Computed values

| Compound | Case | Functional | Remark | κ_lat at 300 K with defect-induced IFC changes alone (defect mass set to zero) [W/m-K] |
|---|---|---|---|---|
| corundum-type Ga2O3 | Si at an interstitial site, defects of charge +4 at 1×10²⁰ cm⁻³, no scattering by free electrons or holes, mean over crystal directions | r²SCAN + T-matrix and Boltzmann transport | this method missed its lab check on dopants that give free carriers; the defect's scattering is probably a little low | 11.8 |